DFT results

CaLaAl (R-3m) by r2SCAN => worst-axis resistivity scaling figure of merit ρ0 × λ 470 ×10⁻¹⁶ Ω m²